First-principles data

Q: What does HSE06 hybrid DFT give for Sc3BiAs4O16 (P2)?
A: The formation energy is -2.02 eV/atom.

Task: estimate the SCAN+rVV10 result for MgZn2S2Se (Imm2).
Answer: electron effective mass 0.20 m_e

Task: estimate the r2SCAN meta-GGA result for Ga2Al3PAs4 (R3m).
Answer: theoretical smallest direct gap 1.696 eV

Q: What does HSE06 hybrid DFT give for Pt2AgAu (P2/m)?
A: The density of states within about 0.2 eV of the Fermi level is 0.341 states/eV per atom and the mean Fermi velocity is 8.638 10⁵ m/s.

Task: estimate the PET-MAD-S 1.6 (machine-learned potential) result for Ag2PtF6 (R-3).
Answer: shear modulus (Hill average) 8.49 GPa, Young's modulus (Hill average) 23.29 GPa, elastic constant C11 48.17 GPa, elastic constant C12 26.23 GPa, elastic constant C13 24.67 GPa and elastic constant C33 31.59 GPa

Task: estimate the SevenNet-l3i5 (machine-learned potential) result for HfV2Ga4 (I4/mmm).
Answer: formation energy -0.35 eV/atom

Q: What does AM05 give for Sr2LaTaO6 (C2/m)?
A: The volume is 15.1 Å³/atom.

Task: estimate the DFT-LDA result for rock-salt barium monoxide (Fm-3m) (+2.4% biaxial strain in the (001) plane, other dimensions held).
Answer: energy relative to the unstrained cell 13.08 meV/atom and mean in-plane stress, positive in tension 4.204 GPa

Task: estimate the r2SCAN meta-GGA result for GaAl2N2P (P3m1) (-2.25% uniaxial strain along [11-20], other dimensions held) (remark: doubtful).
Answer: electron-phonon coupling constant λ 0.145 and electrons' mean free path at 300 K 39.49 nm

Task: estimate the SOGGA11 result for CaZnPH (R-3m).
Answer: formation energy -0.68 eV/atom

Q: What does DFT (PBEsol) give for TaIr2Cu (Immm)?
A: The density of states within about 0.4 eV of the Fermi level is 0.569 states/eV per atom.

Q: What does HSE06 hybrid DFT give for ZrNi3Si2 (P6/mmm) (remark: doubtful; without LO-TO splitting)?
A: The highest zone-center phonon is 450 cm-1.

Task: estimate the TASK result for Mg3Te2S (Cc) (-1.5% biaxial strain in the (001) plane).
Answer: theoretical smallest direct gap 4.194 eV

Q: What does vdW-DF2 give for Ag2HfCl6 (P-31m)?
A: The bulk modulus is 18 GPa.

Q: What does SevenNet-l3i5 (machine-learned potential) give for NbRh2Hg (I4/mmm) (+2% biaxial strain in the (001) plane) (remark: doubtful: it relaxed to a cell whose proportions differ from the given one's by over 8%; without LO-TO splitting)?
A: The highest zone-center phonon is 158 cm-1.

Task: estimate the PBEsol+DMFT result for Nb2PdSi2 (Immm).
Answer: largest lasting moment of a d shell in the paramagnet 0.050 μB, largest instantaneous moment of a d shell 1.733 μB and mass enhancement of the quasiparticles 1.091